First-principles data

DFT-r2SCAN predicts that the (11-20) surface of Al2Ni4Ti3 [P-3m1] (no spin) has a surface energy of 2.05 J/m2. DFT-r2SCAN gives the (100) surface of In2TeS4 [I4/m] a surface energy of 0.24 J/m2. r2SCAN+rVV10 predicts that the (001) surface of Zr2Se3S [Pm] has a surface energy of 0.16 J/m2. DFT-r2SCAN predicts that the (0001) surface of AlNb4C3 MAX phase has a surface energy of 2.34 J/m2. DFT-r2SCAN predicts that the (120) surface of orthorhombic perovskite monostrontium ruthenate has a surface energy of 1.47 J/m2. DFT-r2SCAN predicts that the (123) surface of Tb3Ag3Ga8 [Immm] has a surface energy of 1.06 J/m2. DFT-r2SCAN predicts that the (110) surface of Hf2NbAl [P4/mmm] has a surface energy of 2.00 J/m2. r2SCAN+rVV10 predicts that the (221) surface of Hf4N [Cmce] has a surface energy of 2.37 J/m2. DFT-r2SCAN predicts that the (001) surface of Ti2ZrHfAs2 [I4mm] has a surface energy of 1.98 J/m2. r2SCAN+rVV10 gives the (121) surface of Sn2CdMgP4 [I-4] a surface energy of 0.95 J/m2. r2SCAN+rVV10 predicts that the (010) surface of SnCu2Tl2Te4 [Fmm2] (remark: may be polar) has a surface energy of 0.47 J/m2. DFT-r2SCAN gives the (211) surface of diamond-cubic germanium [Fd-3m] a surface energy of 1.25 J/m2. As measured, Ge (Fd-3m) has a surface energy of 1.06 J/m² ({111} implied). DFT-r2SCAN gives the (103) surface of BaNi2P2 [I4/mmm] (no spin) a surface energy of 0.71 J/m2. DFT-r2SCAN gives the (102) surface of SrMg4Pd [Pmma] a surface energy of 0.72 J/m2. DFT-r2SCAN gives the (11-23) surface of Hf2MoAl3 [R-3m] a surface energy of 2.03 J/m2. DFT-r2SCAN predicts that the (10-11) surface of Zn2Ag3SbO6 [R-3c] (remark: may be polar) has a surface energy of 1.13 J/m2. DFT-r2SCAN gives the (110) surface of OsTi5 [C2/m] a surface energy of 2.25 J/m2. r2SCAN+rVV10 predicts that the (102) surface of AlBi2Se2BrCl4 [P-1] (remark: may be polar) has a surface energy of 0.31 J/m2. DFT-r2SCAN predicts that the (103) surface of PdHf2 [I4/mmm] has a surface energy of 1.76 J/m2. DFT-r2SCAN gives the (110) surface of PtRhMn6 [P4/mmm] a surface energy of 1.94 J/m2. r2SCAN+rVV10 predicts that the (114) surface of Al2TeS2 [I41md] (remark: perhaps lowered by a distortion) has a surface energy of 0.84 J/m2. DFT-r2SCAN gives the (001) surface of ZnCd2MgTe4 [I-4] a surface energy of 0.45 J/m2. DFT-r2SCAN gives the (40-3) surface of MoTa12O33 [C2] (remark: may be polar) a surface energy of 1.30 J/m2. DFT-r2SCAN gives the (11-20) surface of Bi3SrO6 [R-3] (remark: perhaps lowered by a distortion) a surface energy of 0.31 J/m2. r2SCAN+rVV10 gives the (01-15) surface of Ca4S3 [R-3m] a surface energy of 0.68 J/m2. DFT-r2SCAN predicts that the (110) surface of VMgO3 [Cmcm] has a surface energy of 1.00 J/m2. DFT-PBEsol gives the (10-12) surface of HfScN [P3m1] a surface energy of 1.74 J/m2. DFT-r2SCAN gives the (0001) surface of GaZnPa [P63/mmc] a surface energy of 1.46 J/m2. DFT-r2SCAN gives the (10-2) surface of Nb2Sr6O11 [P1] a surface energy of 1.02 J/m2. DFT-PBEsol predicts that the (111) surface of B20 RuGe [P213] (remark: may be polar) has a surface energy of 2.11 J/m2. r2SCAN+rVV10 gives the (131) surface of Pd5Te6 [C2/m] a surface energy of 0.51 J/m2. DFT-r2SCAN gives the (001) surface of GaSc4Te [Pnma] a surface energy of 0.86 J/m2.